Computed values

amorphous oxide with a metal composition of In:Ga:Zn = 1:1:2, In atom (bonded to 4 O; 3.74 Å from the defect) at an O vacancy holding one H (charge +1; as H on metal; the missing O was bonded to 2 Ga and 1 Zn; nearest metals Ga at 1.8 Å, Zn at 2.2 Å, Ga at 2.9 Å, Zn at 3.1 Å and Zn at 3.2 Å); LAK on r²SCAN geometries (remark: such values missed their lab check, which had only other elements; a learned potential made the glass; includes a lasting rearrangement of the glass; the sign means little, as η is near 1); ¹¹⁵In nuclear quadrupole coupling constant (C_Q) 260 MHz
Al2MgO4 spinel, Ag_Mg center; DD-RSH-CAM (remark: less sure for a partly filled d or f shell; the host's gap may be too wide; this method missed its lab check); trap level Et − Ev (+2/+1) 1.71 eV; trap depth Ec − Et (+2/+1) 7.53 eV; trap level Et − Ev (+1/0) 2.29 eV; trap depth Ec − Et (+1/0) 6.94 eV; trap level Et − Ev (0/-1) 3.81 eV; trap depth Ec − Et (0/-1) 5.42 eV